Computed values

PBEsol ΔSCF on r2SCAN+rVV10 geometries predicts that a C atom (bonded to 2 O and C) of intact adsorbed EtCOOH on Ir(111)-(2×2) with 0.25 ML of O in fcc sites (coverage 0.98 per nm²) (remark: not checked against measurements; at best metastable, as a reacted form is lower) has a C 1s core-level shift vs. C bonded to 2 O and C in gaseous propanoic acid (adsorbate-free surface work function added) of -1.59 eV.
r2SCAN ΔSCF on r2SCAN+rVV10 geometries predicts that a C atom (bonded to 3 H and C; one of 3 alike) of intact adsorbed (3-aminopropyl)triethoxysilane on 1 ML H(fcc)/Ru(0001) (coverage 0.63 per nm²) (remark: not checked against measurements; at best metastable, as a reacted form is lower) has a core-level C 1s binding-energy shift (relative to C bonded to 3 H and C in gaseous APTES, after adding the adsorbate-free surface's work function) of -0.48 eV, an initial-state part of the C 1s shift (relative to C bonded to 3 H and C in gaseous APTES, after adding the adsorbate-free surface's work function) of 0.91 eV and a final-state (screening) part of the C 1s shift (relative to C bonded to 3 H and C in gaseous APTES, after adding the adsorbate-free surface's work function) of -1.39 eV.